SiH(CH3)3 + Zn(C2H5)2 → Si(CH2CH3)(CH3)3 + ZnH(C2H5) (gas-phase ligand exchange) by ωB97M-V//ωB97X-D3(BJ) (remark: not checked against measurements) => heat of reaction ΔH at 298 K -30.8 kJ mol⁻¹, free enthalpy of reaction Δ_rG at 100 °C and 1 bar -29.6 kJ mol⁻¹, free enthalpy of reaction Δ_rG at 200 °C and 1 bar -29.9 kJ mol⁻¹, free enthalpy of reaction Δ_rG at 300 °C and 1 bar -30.3 kJ mol⁻¹, free enthalpy of reaction Δ_rG at 400 °C and 1 bar -30.8 kJ mol⁻¹
low-cristobalite SiO2 (101) facet terminated by single silanols at 4.9/nm², C atom (in C6H17HfN2O; bonded to 3 H and N; 3.9 Å above the adsorbate-free surface's top heavy atom) of the adsorbed product of the step O-Hf(NEtMe)3* + H2O → O-Hf(NEtMe)2(OH)* + HNEtMe (earlier: Hf(NEtMe)4 binds at O-H and loses NEtMe as HNEtMe), coverage 0.61 per nm² by PBEsol ΔSCF on r²SCAN+rVV10 geometries (remark: not checked against measurements; the product may have lower forms) => C 1s core-level shift relative to C bonded to 3 H and one N in gas-phase Hf(NEtMe)4 -0.11 eV
gaseous dmap, name: 1-dimethylamino-2-propoxyl radical by B2GP-PLYP-D3(BJ)//ωB97X-D3(BJ) => adiabatic electron affinity EA_ad 1.89 eV
polar orthorhombic (Pca21) Hf0.5Zr0.5O2 with Y on 6.25% of the cation sites and compensating vacancies on 1.56% of the O sites, (001) film at -2% biaxial strain, one quasi-random Hf15Zr15Y2O63 cell, uniform polarization reversal with the polar and spacer layers swapping roles by PBEsol (remark: not checked against measurements) => barrier height for polarization switching 48.4 meV per formula unit, end-point energy difference of the switching path (final minus initial) at fixed dopant arrangement 23.1 meV per formula unit, c-axis spontaneous polarization, half the polarization change on switching 54.4 μC/cm2
free-standing single layer of 1T-SnS2 with one adsorbed yttrium atom by rev-vdW-DF2 (remark: a further charge may be stable) => q at E_F = E_VBM + E_g/2 1 e
tungstenite (tungsten(IV) sulfide) [P63/mmc, #194], C-for-W substitution by HSE06 => (0/−1) thermodynamic transition level above the valence band edge 0.57 eV, (0/−1) thermodynamic transition level below the conduction band edge 1.02 eV, (−1/−2) thermodynamic transition level above the valence band edge 1.29 eV, (−1/−2) thermodynamic transition level below the conduction band edge 0.30 eV
reaction Sc(MeCp)2* → Sc(cyclo[C(CH2)CHCHCHCH])(MeCp)* + H* on Sc/Si-terminated ScSi(010) (axes c < a < b) by harmonic transition-state theory on RPBE//rev-vdW-DF2 (remark: the barrier may be too low, as DFT didn't follow the whole path) => log₁₀ of the forward rate constant k_f (s⁻¹) at 200 °C 0.8, log₁₀ of the forward rate constant k_f (s⁻¹) at 300 °C 2.9, log₁₀ of the forward rate constant k_f (s⁻¹) at 400 °C 4.4, log10 of the reverse rate constant in s⁻¹ at 300 °C, per site at unit coverages 3.9
clean W(110), reaction [C2H5O]* + HfI4 → I* + [C2H5O]HfI3 at a full inhibitor layer of ethanol (bound by EtOH → C2H5O* + ½ H2; 6.7 per nm²), 1.48 nm² cell by rev-vdW-DF2//r²SCAN+rVV10 (remark: not checked against measurements; the separated products may be too high) => reaction energy from the separated reactants to the separated products -1.08 eV
SiClI(ads) on NiSi(111) with Ni/Si termination by optB88-vdW//rev-vdW-DF2 (remark: the same calculation in rev-vdW-DF2 missed its lab check; the surface itself rearranges; a bond is so stretched that an adsorbate may be little more than its pieces; some starts fell apart, so it may be short-lived) => ΔE_f [HCl(g)/SiH4(g)/HI(g)/H2(g) reference] -2.71 eV
orthorhombic KAu4Sn6 [Fddd, #70], r2SCAN structure, axes a < b < c by PBEsol + Boltzmann transport with a constant relaxation time (remark: the same calculation in r2SCAN missed its lab check on Hall coefficients for a constant mean free path; so anisotropic that a polycrystal's value can lie far from the mean) => ordinary low-field Hall coefficient R_H for B ∥ a at 295 K (negative for electrons) 6.29 ×10⁻¹⁰ m³/C, ordinary Hall effect (OHE) coefficient in a weak b-axis magnetic field at 295 K (negative for electrons) 10.7 ×10⁻¹⁰ m³/C, low-field ordinary Hall coefficient R_H at 295 K for B ∥ c 2.79 ×10⁻¹⁰ m³/C, ordinary ⟨R_H⟩ (295 K, B → 0, orientation average) 6.59 ×10⁻¹⁰ m³/C
amorphous In-Ga-Zn-O (In:Ga:Zn = 3:2:1), In atom (bonded to 6 O; 3.70 Å from the defect) at an O vacancy (charge +2; the missing O was bonded to 2 In and 1 Ga; nearest metals In at 2.0 Å, In at 2.4 Å, Ga at 2.6 Å, Ga at 3.0 Å and Ga at 3.4 Å) by r²SCAN (remark: not checked against measurements; a learned potential made the glass; without the cell's charged background, about 0.2 eV higher per unit of positive charge; with the core hole its sign may differ) => initial-state In 1s binding energy relative to the average for indium in the defect-free film -0.10 eV, initial-state contribution to the In 1s binding energy shift, referenced to the same atom with no defect present 0.09 eV
gas-phase reaction Nb(NtBu)(NEt2)3 + H2O → Nb(NtBu)(NEt2)2(OH) + HNEt2 by r²SCAN-D4//PBE0-D3(BJ) (remark: not checked against measurements; the reactants first form a complex; the barrier from the reactants' complex may be much higher) => H_TS − ΣH(separated reactants) at 298 K, one step -17.2 kJ mol⁻¹
Y2Zn17 [R-3m], r2SCAN structure by r²SCAN => a-axis ρ₀λ figure of merit in the constant-mean-free-path approximation 19.9 ×10⁻¹⁶ Ω m², product of bulk resistivity and electron mean free path for current along c, with constant mean free path 18.9 ×10⁻¹⁶ Ω m², ratio λ/⟨σ⟩ of mean free path to direction-averaged conductivity (constant λ) 19.6 ×10⁻¹⁶ Ω m²
low-density a-InGaZnO4 model with ρ = 4.75 g·cm⁻³, In atom (neighbours O at 2.09, 2.16, 2.18, 2.22, 2.24 and 2.35 Å; nearest metal Zn at 3.05 Å; 4.38 Å from the defect) at an O vacancy (charge +1; the missing O was bonded to 3 In; nearest metals In at 2.0 Å, In at 2.3 Å, In at 2.4 Å, Ga at 3.3 Å and Ga at 3.7 Å) by r²SCAN (remark: a learned potential made the glass; this form is never the stable one in HSE06) => s contribution to the local spin moment in the PAW sphere 0.001 electrons, n_p↑ − n_p↓ within the atomic PAW sphere -0.001 electrons, d contribution to the atomic spin moment inside the PAW sphere 0.000 electrons
clean AlN(10-10) surface, ordered monolayer of the thiol C18H38S (R-SH → RS* + H*, R = octadecyl, H* on a surface anion), 4.32 molecules per nm², 2 per cell by BEEF-vdW on rev-vdW-DF2 geometries (remark: this kind of calculation missed its lab check; such changes were mostly too negative) => vacuum level shift ΔE_vac on coating, excluding band bending -0.37 eV
reaction Al(CH3)3* → Al(CH3)2* + CH3* on Al-terminated RuAl(100) precovered with 2.8 CH3 per nm², 1.07 nm² cell by optB88-vdW//rev-vdW-DF2 (remark: the same calculation in rev-vdW-DF2 missed its lab check on clean surfaces' barriers) => E_TS − E_IS, with the adsorbed reactant as initial state 0.96 eV, transition-state level on the energy profile, with the gas-phase reactant as zero -0.64 eV, transition-state energy relative to that on the clean surface, both referenced to the gas phase -0.08 eV